At the AM05 level, Al8N4As3P (Cm) (remark: doubtful: it includes the strain energy of another functional's geometry) shows a ΔE_mix vs. Pmn21 Al₂NP and Pmn21 Al₂NAs of 2.512 meV atom⁻¹. At the r2SCAN level, monoclinic Al₈N₄AsP₃ (Cm) shows a ΔE_mix vs. Pmn21 Al₂NP and Pmn21 Al₂NAs of 2.373 meV atom⁻¹.